We ran r2SCAN on Hf$_{2}$Cr$_{4}$Ge$_{3}$C$_{3}$ in C2/c, No. 15 and found that its calculated band gap with spin-orbit coupling is 0.00 eV.
When RhPtGe2 in Pmn21 is calculated with r2SCAN, the nearest neighbours (Pt–Ge) is 2.46 Å and the nearest neighbours (Rh–Ge) is 2.48 Å.